formula & symmetry & method & bulk modulus B_0 [GPa] \\
\hline
Al2PN & P-4m2 & PET-OMAD-S (machine-learned potential) & 123 \\
BeHgZnTe3 & P3m1 & PBE & 43 \\
NbMo2CN2 & P-6m2 & r2SCAN & 357 \\
ZrPtGe & F-43m & PBEsol & 160 \\